DFT results

one Pt adatom on unsupported graphene with a double vacancy whose 4 dangling bonds are each capped by one H was studied in HSE06+rVV10 on r²SCAN+rVV10 geometries (remark: the same calculation in r2SCAN+rVV10 missed its lab check; a lower state that displaces an atom of the sheet isn't counted), where its depth of the deepest binding site below the free-atom energy (positive if bound) equals 2.56 eV and its energy of the most strongly bound site measured from the adatom state on the pristine sheet equals -0.97 eV.

Within ωB97M-V/SMD//B3LYP-D4, the second transition state in the aqueous cleavage of the Si-C bond of Si(CH3)3-CH3 (a cluster model of a low-k organosilicate) by acid hydrolysis with H3O⁺ (3 further explicit waters, etchant at 1 mol/L, dissociative path; at this point: Si-O forms and H transfer) is found to have a bond order (Wiberg) of the Si–C linkage to the departing fragment of 0.10, an IAO partial charge of the central Si of 1.58 e, an IAO partial charge of the leaving carbon atom of -0.64 e and a Wiberg bond index of the forming Si–O bond of 0.04.

A Zn atom (neighbours O at 1.93, 1.99 and 2.04 Å; H at 1.76 Å; nearest metal Zn at 3.02 Å; 1.76 Å from the defect) at an O vacancy holding two H (charge +2; as one H on metal and a hydroxyl; the missing O was bonded to 1 In, 1 Ga and 1 Zn; nearest metals Zn at 1.9 Å, In at 2.1 Å, Ga at 2.7 Å, Zn at 3.4 Å and Zn at 3.4 Å) in reduced-density amorphous InGaZnO4 (ρ = 5.53 g cm⁻³) was studied in HSE06 ΔSCF on r²SCAN geometries (remark: not checked against measurements; a learned potential made the glass; without the cell's charged background, about 0.2 eV higher per unit of positive charge), where its ΔBE(Zn 2p) relative to the Zn mean in the defect-free film equals 0.63 eV.

The reaction [C2H6N]* + Ru(chd)(CO)3 → [C2H6N]Ru(chd)(CO)2* + CO (Ru(chd)(CO)3 = tricarbonyl(1,3-cyclohexadiene)ruthenium) at a full inhibitor layer of bis(dimethylamino)dimethylsilane (bound by SiMe2(NMe2)2 → SiC4H12N* + C2H6N*; 1.1 per nm²), less one molecule per cell, on clean TiN(100) surface (1.78 nm² cell, gas at 10 Pa) was studied in transition-state theory on r²SCAN+rVV10 (remark: not checked against measurements; from a constrained structure, not a true saddle; with estimated vibrations), where its log₁₀ of the net reaction rate per surface site (s⁻¹) at 150 °C, side reactions ignored equals -14.5, its log₁₀ of the net reaction rate per surface site (s⁻¹) at 250 °C, side reactions ignored equals -12.2 and its log₁₀ of the net reaction rate per surface site (s⁻¹) at 350 °C, side reactions ignored equals -10.5.

Within harmonic transition-state theory on RPBE//rev-vdW-DF2, the elementary step TiHBr3* + H* ⟶ TiBr3* + H2* on Al-terminated γ-phase TiAl(110) (remark: the saddle is only one stage's, and another may be higher; a lower path, on which other bonds change too, may exist; DFT didn't follow the whole path) is found to have a lg(k_f/s⁻¹) at 200 °C, site-normalised, unit coverages of -0.9, a lg(k_f/s⁻¹) at 300 °C, site-normalised, unit coverages of 1.6 and a lg(k_f/s⁻¹) at 400 °C, site-normalised, unit coverages of 3.4.

An O atom (neighbours Zn at 1.97 Å (which has 3 O), Zn at 2.00 Å (4 O), Zn at 2.00 Å (5 O), In at 2.29 Å (5 O); 2.99 Å from the defect) at an O vacancy holding one H (charge +1; as H on metal; the missing O was bonded to 1 In, 1 Ga and 1 Zn; nearest metals Ga at 1.8 Å, Zn at 1.9 Å, In at 2.2 Å, In at 3.5 Å and Ga at 3.5 Å) in amorphous 2:1:2 indium-gallium-zinc oxide was studied in r²SCAN ΔSCF (remark: not checked against measurements; a learned potential made the glass; without the cell's charged background, about 0.2 eV higher per unit of positive charge), where its ΔBE(O 1s) relative to the O mean in the defect-free film equals -0.07 eV.

A C atom (bonded to 3 H and O; C-O 1.40 Å) of intact adsorbed Ti(OMe)4 on bare RuAl(110) (coverage 1.00 per nm²) was studied in r²SCAN ΔSCF on r²SCAN+rVV10 geometries (remark: its lab check passed, but had no case like this), where its BE(C 1s) relative to the Fermi edge with single-line experimental calibration equals 285.86 eV.

Within RPBE//rev-vdW-DF2, conversion of surface-bound cyclo[CCHCHCH(O)CHCH] to cyclo[CCCHCH(O)CHCH] by O adatoms, with OH* as co-product, on Mo(110) (remark: not checked against measurements) is found to have an energy of reaction with all species adsorbed separately of 0.53 eV.

the bond scission of adsorbed CH3NH that gives CH3N* and H* on copper (111) was studied in r²SCAN+rVV10//rev-vdW-DF2 (remark: the same calculation in rev-vdW-DF2 missed its lab check), where its activation energy from the adsorbed reactant equals 1.29 eV.

H2 adsorbed on a full inhibitor layer of butanal (bound by butanal + H* → C4H9O*; 3.0 per nm²) on hydroxylated (-111) surface of monoclinic ZrO2, with 4.5 bridging OH groups per nm² (1.33 nm² cell) was studied in HSE06-D3(BJ)//r²SCAN+rVV10 (remark: r2SCAN+rVV10 missed its lab check on layers' densities and losses; the reference surface relaxed to a lower form), where its molecular adsorption energy (negative if bound) equals -0.12 eV.

Si–Si bond oxidation by H2O2 in water at a SiHF-Si edge site of the H-capped Si10 cage cluster modeling Si(100) (3 further explicit waters, etchant at 1 mol/L, multistep oxidation) was studied in ωB97M-V/C-PCM//B3LYP-D4 (remark: this method missed its lab check; the change with temperature is unreliable), where its log10 of the per-bond transition state theory rate in s⁻¹ at 80 °C in 1 M etchant equals -3.4.

The reaction N-H* + Ru(tmm)(CO)3 → N-Ru(CO)3(tmm·H)* (Ru(tmm)(CO)3 = tricarbonyl(trimethylenemethane)ruthenium) at a full inhibitor layer of dichlorodimethylsilane (bound by SiMe2Cl2 + H* → SiC2H6Cl* + HCl; 2.6 per nm²) on a-Si3N4 surface bearing 4.3 NH2 groups and 4.3 NH groups per nm² (1.16 nm² cell, gas at 10 Pa) was studied in transition-state theory on rev-vdW-DF2//r²SCAN+rVV10 (remark: not checked against measurements; from a constrained structure, not a true saddle; its edge-sharing tetrahedra may be unusually reactive; one patch of a glass that a learned potential made; the slab has a lower form; with estimated vibrations), where its Arrhenius activation energy referenced to the adsorbed state at 250 °C equals 2.70 eV, its log10 k_fwd (k_fwd in s⁻¹, adsorbed reactant) at 250 °C equals -12.8, its log10(k_−1/s⁻¹) for the reverse step at 250 °C equals 12.3 and its log10 of the forward rate per site in s⁻¹ at 250 °C, ignoring the reverse reaction equals -22.5.

gaseous AsEt2 (name: diethylarsenic) was studied in PBE0-D3(BJ)//ωB97X-D3(BJ), where its AIE equals 7.37 eV.

the gas-phase reaction e + GeH2(NH2) → GeH(NH2) + H⁺ + 2e was studied in CCSD(T)//ωB97X-D3(BJ) (remark: not checked against measurements), where its thermochemical reaction threshold ΔE(0 K) equals 15.28 eV.

Within PBE0-D3(BJ)//ωB97X-D3(BJ), gaseous Ti(OH) (name: hydroxotitanium) (remark: the doublet is spin-contaminated, so the true gap may differ much; a ground state's spin is unsure) is found to have a doublet-state electronic energy with respect to the quartet state of 0.32 eV.

Within RPA+rSE@PBEsol//r²SCAN+rVV10, HF on OH-terminated Si(111), all top-layer Si dangling bonds capped by OH (coverage 0.87 per nm², intact) (remark: not checked against measurements; an idealized termination) is found to have an E_ads (negative for stable adsorption) of -0.76 eV.

The etch step CF4(g) → CF3 (on 1 O) + F (on 2 In) (CF4 breaking its C-F bond) on bare bixbyite In2O3(111) (1.78 nm² cell) was studied in rev-vdW-DF2//r²SCAN+rVV10 (remark: not checked against measurements), where its E_ads = E(surface + reactant) − E(surface) − E(reactant) equals -0.23 eV and its energy of the product state with respect to the non-interacting reactants equals -1.99 eV.

A neutral C atom on Si's site in Cl-passivated Si(110) (1.25 nm² cell) was studied in r²SCAN+rVV10 (remark: this method missed its lab check; includes the strain of a crowded layer), where its total-energy difference E_surface layer − E_6th layer equals -0.14 eV, its segregation energy from the 6th to the 2nd atomic layer, negative if favorable equals -0.74 eV, its E_seg (layer 6 → layer 3), negative if favorable equals -0.22 eV and its E(layer 4) − E(layer 6) equals -0.09 eV.

Within r²SCAN+rVV10 on r²SCAN geometries, an extra Al atom in amorphous Al2SiO5 (charge 0, mean over cells) (remark: not checked against measurements; a learned potential made the glass; a lower path may be missing) is found to have a migration barrier over 10 Å from the lowest-energy site of 3.08 eV.

The reaction Si-O + HCl → Si-Cl + H-O of one molecule with one Si-O bond in vitreous SiO2 (lowest found in a search over such bonds) was studied in rev-vdW-DF2 on r²SCAN+rVV10 geometries (remark: the same calculation in r2SCAN+rVV10 missed its lab check on reaction energies; a learned potential made the glass), where its reaction energy ΔE referenced to the isolated molecule and the bare glass, negative if favorable equals -0.27 eV.

An O atom (neighbours In at 2.09 Å (which has 4 O), In at 2.15 Å (5 O), In at 2.21 Å (5 O), In at 2.44 Å (6 O); 1.77 Å from the defect) at an O vacancy (charge +2; the missing O was bonded to 4 In; nearest metals In at 1.7 Å, In at 2.1 Å, In at 2.3 Å, In at 2.5 Å and Zn at 3.2 Å) in amorphous 5:1:6 indium-gallium-zinc oxide (1 eV broadening, energy scale calibrated to ZnO's measured peak) was studied in LAK with a full core hole on r²SCAN geometries (remark: not checked against measurements; a learned potential made the glass; includes a lasting rearrangement of the glass), where its peak absorption cross section at the oxygen K edge (1st peak out of 4) equals 1.14 Mb, its O K-edge XANES peak height (absolute cross section, 2nd of 4 peaks) equals 0.57 Mb, its σ_peak (O K-edge XAS, peak 3 of 4) equals 0.51 Mb and its absolute height of the 4th of 4 oxygen K-edge XAS peaks equals 0.46 Mb.

Within r²SCAN + SOC, orthorhombic Co1 Hf1 P1 in Pnma (r2SCAN structure, axes b < a < c) (remark: its Fermi surface is small, so slight doping could change this greatly) is found to have a Sharvin conductance per unit area through the (111) plane of 0.0518 ×10¹⁵ S/m².

Within ωB97M-V without VV10//ωB97X-D3(BJ), gaseous Mo(CO)5(CNMe) (name: pentacarbonyl(methyl isocyanide)molybdenum) (remark: not checked against measurements) is found to have an α_iso (static, electronic) of 24.5 Å3.

Within r2SCAN, a Zn atom (bonded to 4 O; 3.23 Å from the defect) at an O vacancy holding one H (charge +1; as H on metal; the missing O was bonded to 1 Ga and 2 Zn; nearest metals Ga at 1.8 Å, Zn at 2.0 Å, Zn at 2.3 Å, Zn at 2.9 Å and Zn at 3.2 Å) in amorphous 5:1:3 indium-gallium-zinc oxide (remark: not checked against measurements; a learned potential made the glass; without the cell's charged background, about 0.2 eV higher per unit of positive charge; with the core hole its sign may differ) is found to have an initial-state chemical shift of the Zn 1s binding energy from its mean in the defect-free film of 0.16 eV and a Zn 1s BE shift (initial state only, same atom, defective minus pristine) of -0.02 eV.